At the r²SCAN level, KRaBiTeO6 (space group P4/nmm) shows a K 3p orbital occupancy per atom of 6.0, a VBM-referenced center of mass of the occupied K 3p partial DOS of -12.29 eV, a Bi 6s orbital occupancy per atom of 1.7, a VBM-referenced center of mass of the occupied Bi 6s partial DOS of -7.92 eV, a Bi 6p orbital occupancy per atom of 1.2 and a VBM-referenced center of mass of the occupied Bi 6p partial DOS of -4.56 eV.

According to r²SCAN, PdRh3La2Ge4 (space group P-4m2) has a Pd 4d orbital occupancy per atom of 9.2, an occupied Pd 4d band center relative to the Fermi level of -3.68 eV, a Ge 4s orbital occupancy per atom of 1.4, an occupied Ge 4s band center relative to the Fermi level of -9.02 eV, a Ge 4p orbital occupancy per atom of 2.7 and an occupied Ge 4p band center relative to the Fermi level of -3.29 eV.

According to r²SCAN, Nb3Rh2Ir3 (space group Pmmm) has a Nb 4d orbital occupancy per atom of 4.1, an occupied Nb 4d band center relative to the Fermi level of -2.98 eV, a Rh 4d orbital occupancy per atom of 8.2, an occupied Rh 4d band center relative to the Fermi level of -3.08 eV, an Ir 5d orbital occupancy per atom of 7.9 and an occupied Ir 5d band center relative to the Fermi level of -3.43 eV.

At the r2SCAN+rVV10 level, Rb2Ce2ZrSe6 (space group C2/m) shows a Rb 4p orbital occupancy per atom of 6.0, a VBM-referenced center of mass of the occupied Rb 4p partial DOS of -11.78 eV, a Ce 5d orbital occupancy per atom of 1.7, a Ce 4f orbital occupancy per atom of 1.2, a VBM-referenced center of mass of the occupied Ce 4f partial DOS of -0.25 eV and a Zr 4d orbital occupancy per atom of 2.5.

At the r²SCAN level, GaPdAu2 (space group Fmmm) shows an Au 5d orbital occupancy per atom of 9.7, an occupied Au 5d band center relative to the Fermi level of -4.82 eV, a Pd 4d orbital occupancy per atom of 9.4, an occupied Pd 4d band center relative to the Fermi level of -2.98 eV, a Ga 4s orbital occupancy per atom of 1.3 and an occupied Ga 4s band center relative to the Fermi level of -6.97 eV.

At the r2SCAN+rVV10 level, BiEu2Ba2AsO (space group I4mm) shows a Ba 5p orbital occupancy per atom of 5.9, an occupied Ba 5p band center relative to the Fermi level of -14.41 eV, a Eu 5d orbital occupancy per atom of 1.3, an occupied Eu 5d band center relative to the Fermi level of -3.41 eV, a Eu 4f orbital occupancy per atom of 6.9 and an occupied Eu 4f band center relative to the Fermi level of -0.32 eV.

At the r2SCAN+rVV10 level, (C6H4S4)(C6O2I4) (space group P-1) shows a S 3p orbital occupancy per atom of 3.7, a VBM-referenced center of mass of the occupied S 3p partial DOS of -5.19 eV, an I 5p orbital occupancy per atom of 4.9 and a VBM-referenced center of mass of the occupied I 5p partial DOS of -2.91 eV.

According to r²SCAN, NpCo2Si2 (space group I4/mmm) has a Np 6d orbital occupancy per atom of 2.8, an occupied Np 6d band center relative to the Fermi level of -3.25 eV, a Np 5f orbital occupancy per atom of 4.0, an occupied Np 5f band center relative to the Fermi level of -0.67 eV, a Co 3d orbital occupancy per atom of 8.0 and an occupied Co 3d band center relative to the Fermi level of -2.03 eV.

According to r2SCAN+U+rVV10, vivianite (Fe3(PO4)2·8H2O) has a Fe 3d orbital occupancy per atom of 6.2, a VBM-referenced center of mass of the occupied Fe 3d partial DOS of -3.26 eV, a H 1s orbital occupancy per atom of 0.4, a VBM-referenced center of mass of the occupied H 1s partial DOS of -9.09 eV, a P 3p orbital occupancy per atom of 1.1 and a VBM-referenced center of mass of the occupied P 3p partial DOS of -6.88 eV.

According to r²SCAN, ordered Pd2Sb0.5As0.5 (space group Cmc2_1) has a Pd 4d orbital occupancy per atom of 9.3, an occupied Pd 4d band center relative to the Fermi level of -3.14 eV, a Sb 5s orbital occupancy per atom of 1.5, an occupied Sb 5s band center relative to the Fermi level of -10.44 eV, a Sb 5p orbital occupancy per atom of 3.2 and an occupied Sb 5p band center relative to the Fermi level of -4.65 eV.

At the r²SCAN level, RhGe (rhodium germanide) (space group P2_1/c) shows a Rh 4d orbital occupancy per atom of 8.4, an occupied Rh 4d band center relative to the Fermi level of -3.15 eV, a Ge 4s orbital occupancy per atom of 1.4, an occupied Ge 4s band center relative to the Fermi level of -9.51 eV, a Ge 4p orbital occupancy per atom of 2.6 and an occupied Ge 4p band center relative to the Fermi level of -4.57 eV.

At the r²SCAN level, Ir2Rh3Nb3 (space group Pmmm) shows a Nb 4d orbital occupancy per atom of 4.1, an occupied Nb 4d band center relative to the Fermi level of -2.94 eV, a Rh 4d orbital occupancy per atom of 8.2, an occupied Rh 4d band center relative to the Fermi level of -3.10 eV, an Ir 5d orbital occupancy per atom of 7.9 and an occupied Ir 5d band center relative to the Fermi level of -3.30 eV.

At the r²SCAN level, SnReF6 (space group Fm-3m) shows a Sn 5s orbital occupancy per atom of 1.9, a VBM-referenced center of mass of the occupied Sn 5s partial DOS of -3.80 eV, a Sn 5p orbital occupancy per atom of 0.6, a VBM-referenced center of mass of the occupied Sn 5p partial DOS of -6.31 eV, a Re 5d orbital occupancy per atom of 4.3 and a VBM-referenced center of mass of the occupied Re 5d partial DOS of -3.24 eV.

At the r2SCAN+rVV10 level, SnGa2CdAs4 (space group I-42m) shows a Cd 4d orbital occupancy per atom of 10, a VBM-referenced center of mass of the occupied Cd 4d partial DOS of -8.51 eV, a Ga 4s orbital occupancy per atom of 1.1, a VBM-referenced center of mass of the occupied Ga 4s partial DOS of -7.21 eV, a Ga 4p orbital occupancy per atom of 1.8 and a Sn 5s orbital occupancy per atom of 1.3.

At the r²SCAN level, Ca(HF2)2 (calcium hydrogen difluoride) (space group Fddd) shows a H 1s orbital occupancy per atom of 0.3, a VBM-referenced center of mass of the occupied H 1s partial DOS of -5.07 eV, a F 2p orbital occupancy per atom of 5.7 and a VBM-referenced center of mass of the occupied F 2p partial DOS of -1.28 eV.

At the r²SCAN level, La3Mg4Si4 (space group Immm) shows a La 5d orbital occupancy per atom of 2.4, an occupied La 5d band center relative to the Fermi level of -1.84 eV, a La 4f orbital occupancy per atom of 0.1, an occupied La 4f band center relative to the Fermi level of -1.57 eV, a Si 3p orbital occupancy per atom of 3.6 and an occupied Si 3p band center relative to the Fermi level of -2.45 eV.